{"formula": "BaAu4In4", "sg": "P42/nmc", "case": "(103) surface", "xc": "DFT (r2SCAN)", "surface energy γ [J/m2]": 0.69}
{"formula": "CaMn7O12", "sg": "Im-3", "case": "(321) surface", "xc": "DFT (r2SCAN)", "surface energy γ [J/m2]": 1.34}
{"formula": "Sr₁₅LaAcHf₁₅O₄₈", "sg": "P1", "xc": "r2SCAN0", "E_hull (compound itself excluded from the hull) [meV per atom]": 19}
{"formula": "TlBa₆Lu₂Ta₃O₁₈", "sg": "C2/m", "xc": "hybrid DFT (HSE06)", "calculated bandgap energy [eV]": 4.29}